[GGA-PBEsol] tetragonal GaBP2 (P-4m2, No. 115) (remark: doubtful: the gap is so narrow that the bands may be inverted): hole mass (harmonic mean over directions) = 0.238 m_e
[HSE] ZnCdCu4O6 (Pmm2): density of states within about 0.4 eV of the Fermi level = 0.217 states/eV per atom